DFT results

With PET-OMat-S (machine-learned potential), we obtain for Mo substituting for Ge in Hf3Ge2 in P4/mbm (1 in 12) a substitution energy of 2.64 eV.
Calculations on the P<sub>Se</sub> defect (4-fold site) in Se4 Sn1 Sr2 in Ama2 (1 out of 16) with WC yield a net spin moment of the cell of 1 μB and a largest spin moment on one atom of 0.457 μB.
With HSE06, we obtain for ordered Cs<sub>2</sub>TlRhBr<sub>0.5</sub>Cl<sub>5.5</sub> in P4mm (well-separated dopants) a lattice constant a of 10.80 Å, a lattice constant c of 10.94 Å and a shortest distance between the two Br atoms of 4.926 Å.
Calculations on the Mn<sub>Pt</sub> defect in pyrite-type PtN<sub>2</sub> (1 out of 16) with vdW-DF-cx yield a calculated widest gap near the Fermi level of 0.330 eV and a calculated gap between filled and empty levels of 0.330 eV.
Calculations on a (11-20) slab of Cl6 Nb1 Rb1 in R-3m (4.8 Å thick film) with r²SCAN yield an ionization potential of 7.82 eV.
Calculations on the (100) surface of HfTiSi4 in Pmma (9.0 Å film) with HSE06 yield a work function of 4.49 eV.
With r²SCAN, we obtain for the Ag<sub>Ir</sub> defect (14-fold site) in Al4 Ir2 Ni1 Ru1 in P4mm (1 out of 8) a lattice constant a of 2.996 Å, a lattice constant c of 11.68 Å, a mean distance from the doped site to its 14 nearest neighbours of 2.789 Å and a change in volume per atom of 1.123 %.
With HSE06, we obtain for Cd3SnTe4 in Pm-3m (remark: doubtful: it includes the strain energy of another functional's geometry) a formation energy of -0.36 eV per atom.
Calculations on the Hf<sub>Ta</sub> defect in Al5 Ta1 Zn2 in C2/m (1 out of 4) with TM (remark: doubtful: it includes the strain energy of another functional's geometry) yield a substitution energy of -0.45 eV.
With r²SCAN, we obtain for the neutral Al<sub>Cu</sub> defect in Al2 Cu1 Li1 Se4 in I-4 (cell size N<sub>atoms</sub> = 64) a calculated widest gap near the Fermi level of 1.482 eV and a calculated gap between filled and empty levels of 0.623 eV.
With HISS+SOC, we obtain for a (11-20) slab of Cd1 Ga1 Sb1 Se1 in R3m (10.8 Å thick film) an electron affinity of 3.66 eV.
With r²SCAN+rVV10, we obtain for the S<sub>O</sub> defect (next to 2 Ti) in orthorhombic BaTiO<sub>3</sub> (1 out of 24) a substitution energy of 4.09 eV.
Calculations on the neutral Se<sub>Hg</sub> defect in ordered Cd<sub>0.5</sub>Hg<sub>0.5</sub>Se<sub>0.25</sub>Te<sub>0.75</sub> in Amm2 (32-site supercell, all Δμ = 0 relative to the elemental phases) with HSE06 (remark: doubtful: it includes the strain energy of another functional's geometry) yield a formation energy of 1.79 eV.
Calculations on In2Ga2AsSb3 in P3m1 with r²SCAN yield a calculated gap between filled and empty levels of 0.000 eV.
Calculations on a (110) slab of Al3 Pt2 Rh1 in P4/mmm (8.2 Å thick film) with HSE06 yield a density of states within about 0.2 eV of the Fermi level of 0.274 states/eV per atom.
Calculations on Na2Li2V4SeS7 in Cm with HSE06 yield a density of 3.833 g/cm³, a mean distance to the nearest neighbour of 2.434 Å, a lattice constant a of 27.34 Å, a lattice constant b of 3.256 Å, a lattice constant c of 5.639 Å and a β of the conventional cell of 101.8 °.
Calculations on C1 Fe2 Mn1 in P2<sub>1</sub>/c with PBEsol yield a volume of 8.7 Å³ per atom.
With r²SCAN+SOC, we obtain for a neutral Ru-on-Zn antisite in RuCu3Zn4 in P4/mmm (32-atom cell) a density of states within about 0.4 eV of the Fermi level of 0.395 states/eV per atom.
Calculations on ordered Ta<sub>0.5</sub>Nb<sub>0.5</sub>Sn<sub>2</sub> in I422 with SOGGA yield a density of states within about 0.4 eV of the Fermi level of 0.577 states/eV per atom and an energy of mixing from TaSn2 and NbSn2 in the I4/mcm structure of -1.426 meV/atom.
With HSE06, we obtain for Ba2CN2BrI in Cm a calculated widest gap near the Fermi level of 5.066 eV and a calculated gap between filled and empty levels of 5.066 eV.
With r²SCAN+rVV10, we obtain for the Au<sub>Rh</sub> defect (5-fold site) in La2 Rh3 Si4 Zn1 in P-4m2 (1 out of 12) a substitution energy of 0.62 eV.
With PBEsol, we obtain for Co6 Ta1 Ti5 in Cmmm a net magnetic moment of 0.41 μB per atom.
With r²SCAN, we obtain for Cu2SnTe3 in Cc a density of states within about 0.4 eV of the Fermi level of 0.183 states/eV per atom.
With r²SCAN, we obtain for Al1 In2 Ir4 Sn3 in P2/m a density of states within about 0.4 eV of the Fermi level of 0.321 states/eV per atom and an energy of mixing from Ir4In3Sn3 and Ir4Al3Sn3 in the P2/m structure of -18.75 meV/atom.